First-principles data

interstitial B near the interface of SiO2 on Si3N4, 1.1 Å into the amorphous Si3N4 from interface 2, bonded to 1 N + 2 O at charge +3, bonded to 1 N + 1 O + 1 Si at charge -1 by HSE06 (remark: one site in one model; a metastable level; the glass itself may hold the carrier; includes a wider rearrangement of the stack; its rebonding leaves an atom further out short of a bond; the defect moves or rebonds away from this site; this method missed its lab check) → (+2/+1) charge transition level above the VBM of amorphous Si3N4 0.57 eV, Ec − E(+2/+1), amorphous Si3N4 3.87 eV, (+2/+1) charge transition level above the VBM of amorphous SiO2 2.90 eV, Ec − E(+2/+1), amorphous SiO2 4.57 eV
hydrogen interstitial close to the amorphous Al2O3/amorphous Si3N4 interface, 3.8 Å from interface 2 in a-Si3N4, bonded to 1 N for q = +1 and to 1 Si for q = -1 by HSE06 (remark: one site in one model; a metastable level; its rebonding leaves an atom further out short of a bond; the H stays a proton, with its electrons on the stack's own atoms; not converged with the cell's size; its depth differs with its charge; this method missed its lab check) → (0/-1) charge transition level above the VBM of amorphous Si3N4 0.80 eV, Ec − E(0/-1), amorphous Si3N4 3.65 eV, (0/-1) charge transition level above the VBM of amorphous Al2O3 2.92 eV, Ec − E(0/-1), amorphous Al2O3 2.52 eV
a Ga vacancy near the interface of Si3N4 on the polar faces of Al0.25Ga0.75N, 3.2 Å into the Al0.25Ga0.75N from interface 1, the metal face, (0001), of Al0.25Ga0.75N against Si3N4, at a site bonded to 4 N by HSE06 (remark: one site in one model; the defect moves or rebonds away from this site; this method missed its lab check) → (+3/0) charge transition level above the VBM of amorphous Si3N4 0.20 eV, Ec − E(+3/0), amorphous Si3N4 4.24 eV